With RPBE on rescaled r2SCAN geometries, we obtain for a free-standing 0.6 nm diameter [2-1-10] nanowire of Al3Ir (P63/mmc) (8 atoms per repeat, as Al6Ir2) a g(EF), electronic density of states per atom at the Fermi level of 0.322 states/(eV atom).

Calculations on zinc-blende-type AlN alloyed with Y at a cation fraction of 16.7% (stress-free, one quasi-random Al40Y8N48 cell) with r2SCAN (remark: not checked against measurements) yield an energy referenced to the wurtzite polymorph of 43.4 meV per formula unit.